DFT results

When tungsten carbide (WC) [P-6m2, no. 187] (WC-type structure, in compression along [2-1-10], other stresses relaxed) is calculated with DFT-r2SCAN, the bond distance r_W–C (bond stretched most by the load, compressive strain 10%) is 2.144 angstrom, the bond distance r_W–C (bond stretched most by the load, compressive strain 12%) is 2.137 angstrom, the bond distance r_W–C (bond stretched most by the load, compressive strain 14%) is 2.130 angstrom, the bond distance r_W–C (bond stretched most by the load, compressive strain 16%) is 2.125 angstrom, the bond distance r_W–C (bond stretched most by the load, compressive strain 18%) is 2.130 angstrom and the bond distance r_W–C (bond stretched most by the load, compressive strain 20%) is 2.150 angstrom.